Computed values

orthorhombic CaCl2 (010) (Pnnm), film 19.2 angstroms in thickness | r2SCAN | avg. NN distance r_NN 2.719 Å | distance between the top and bottom atomic planes of the slab 18.76 Å | minimum atomic pair distance r_min 2.657 Å
MnTiAsSb (P3m1), (11-20) surface, 3.7 Å film | PBE | avg. NN distance r_NN 2.541 Å | distance between the top and bottom atomic planes of the slab 3.051 Å | minimum atomic pair distance r_min 2.485 Å
Fe2PtPd (Pmmm), (110) surface, 6.5 Å film | PBEsol | avg. NN distance r_NN 2.595 Å | distance between the top and bottom atomic planes of the slab 4.356 Å | minimum atomic pair distance r_min 2.581 Å
MoReS4 (Cm), 2D form, N = 3 layers | PBE+D3(BJ) | avg. NN distance r_NN 2.387 Å | distance between the outermost atomic planes 15.34 Å | mean spacing of neighbouring layers 6.023 Å